First-principles data

Task: estimate the r2SCAN+rVV10 result for the chromium rhodium telluride Cr3RhTe8 (R-3m).
Answer: shortest Rh–Te bond length 2.67 angstrom and shortest Cr–Te bond length 2.69 angstrom

Task: estimate the r2SCAN result for Au2Ga13 (P-1).
Answer: Ga–Ga nearest-neighbor distance 2.60 angstrom and shortest Au–Ga bond length 2.61 angstrom

Q: What does r2SCAN give for the francium lithium beryllium fluoride FrLiBeF4 (P2_1/c)?
A: The shortest Be–F bond length is 1.55 angstrom, the shortest Li–F bond length is 1.82 angstrom and the shortest Fr–F bond length is 3.09 angstrom.

Q: What does r2SCAN give for the yttrium niobium nitride Y3NbN4 (Cmmm)?
A: The shortest Nb–N bond length is 2.24 angstrom and the shortest Y–N bond length is 2.37 angstrom.

Task: estimate the r2SCAN result for the Pa-Cu-Ag compound PaCu4Ag (F-43m).
Answer: Cu–Cu nearest-neighbor distance 2.48 angstrom, shortest Cu–Ag bond length 2.94 angstrom and shortest Pa–Cu bond length 2.95 angstrom

Task: estimate the r2SCAN result for the Zr-Pd-Cu compound Zr2PdCu2 (P4/mbm).
Answer: Cu–Cu nearest-neighbor distance 2.43 angstrom, shortest Zr–Cu bond length 2.63 angstrom and shortest Pd–Cu bond length 2.73 angstrom

Task: estimate the r2SCAN result for Y2Ti4Si3N3 (C2/c).
Answer: shortest Ti–N bond length 2.08 angstrom, shortest Y–N bond length 2.38 angstrom and Si–Si nearest-neighbor distance 2.70 angstrom

Q: What does r2SCAN give for the titanium chromium carbide Ti2Cr2C3 (C2/m)?
A: The shortest Cr–C bond length is 1.96 angstrom and the shortest Ti–C bond length is 2.10 angstrom.

Q: What does r2SCAN give for the Ti-Ag compound Ti5Ag (Cmmm)?
A: The Ti–Ti nearest-neighbor distance is 2.77 angstrom and the shortest Ti–Ag bond length is 2.90 angstrom.

Task: estimate the r2SCAN result for titanium nickel tin (Pnma).
Answer: shortest Ni–Sn bond length 2.54 angstrom and shortest Ti–Ni bond length 2.61 angstrom

Task: estimate the r2SCAN+rVV10 result for NaAc2PaSe6 (R3).
Answer: shortest Pa–Se bond length 2.76 angstrom, shortest Na–Se bond length 2.87 angstrom and shortest Ac–Se bond length 3.06 angstrom

Q: What does r2SCAN give for Na2H4Te2O7 (P-1)?
A: The shortest H–O bond length is 0.98 angstrom, the shortest Te–O bond length is 1.85 angstrom and the shortest Na–O bond length is 2.33 angstrom.

Task: estimate the r2SCAN+U result for the manganese zirconium vanadium oxide MnZrV2O6 (P1).
Answer: shortest V–O bond length 1.95 angstrom, shortest Zr–O bond length 2.03 angstrom and shortest Mn–O bond length 2.10 angstrom

Task: estimate the r2SCAN+rVV10 result for the cesium cerium titanium sulfide CsCeTiS4 (P2_1/m).
Answer: shortest Ti–S bond length 2.23 angstrom, shortest Ce–S bond length 2.88 angstrom and shortest Cs–S bond length 3.45 angstrom

Task: estimate the r2SCAN result for the calcium zinc indium germanide Ca3ZnIn3Ge2 (P-62m).
Answer: shortest In–Ge bond length 2.84 angstrom, shortest Zn–In bond length 2.89 angstrom and shortest Ca–Zn bond length 3.08 angstrom

Task: estimate the r2SCAN result for LiY2TaO6 (R3).
Answer: shortest Ta–O bond length 1.93 angstrom, shortest Li–O bond length 2.04 angstrom and shortest Y–O bond length 2.21 angstrom